r2SCAN+rVV10 run on Rb2Pd3P2 in C2 finished: interband ε2 (3 eV) = 6.0, interband ε2 (5 eV) = 4.3
r2SCAN+rVV10 run on SrLa₂As₃ in P3̄m1 finished: interband ε2 (3 eV) = 5.6, interband ε2 (5 eV) = 7.1
r2SCAN meta-GGA run on Ti₂NiRu in P4/mmm finished: interband ε2 (3 eV) = 28, interband ε2 (5 eV) = 12
r2SCAN meta-GGA run on ZrGeSb in P4/nmm finished: interband ε2 (3 eV) = 20, interband ε2 (5 eV) = 14
r2SCAN meta-GGA run on MgAg₂ in Cmcm finished: interband ε2 (3 eV) = 5.7, interband ε2 (5 eV) = 3.1
r2SCAN meta-GGA run on V₅MoRu₄ in P4/mmm finished: interband ε2 (0.5 eV) = 75, interband ε2 (0.75 eV) = 43, interband ε2 (1 eV) = 38, interband ε2 (1.25 eV) = 39, interband ε2 (1.5 eV) = 39, interband ε2 (2 eV) = 36
r2SCAN meta-GGA run on Cr₂CoIr in I4/mmm finished: interband ε2 (3 eV) = 28, interband ε2 (5 eV) = 8.3
r2SCAN+rVV10 run on Ba2Pd4AgBi3 in P-4m2 finished: interband ε2 (3 eV) = 8.1, interband ε2 (5 eV) = 6.1
r2SCAN meta-GGA run on Y₂BiWO₈ in Cmmm finished: interband ε2 (0.5 eV) = 0.00, interband ε2 (0.75 eV) = 0.00, interband ε2 (1 eV) = 0.03, interband ε2 (1.25 eV) = 0.12, interband ε2 (1.5 eV) = 0.35, interband ε2 (2 eV) = 1.3
r2SCAN meta-GGA run on MgMn₃Fe₃P₄ in P6̄m2 finished: interband ε2 (3 eV) = 14, interband ε2 (5 eV) = 9.5
r2SCAN meta-GGA run on Ti₁₀NiSnSb₄ in I422 finished: interband ε2 (0.5 eV) = 73, interband ε2 (0.75 eV) = 50, interband ε2 (1 eV) = 37, interband ε2 (1.25 eV) = 31, interband ε2 (1.5 eV) = 19, interband ε2 (2 eV) = 14
r2SCAN meta-GGA run on CaRu2GeC in Cmcm finished: interband ε2 (0.5 eV) = 47, interband ε2 (0.75 eV) = 34, interband ε2 (1 eV) = 38, interband ε2 (1.25 eV) = 30, interband ε2 (1.5 eV) = 20, interband ε2 (2 eV) = 13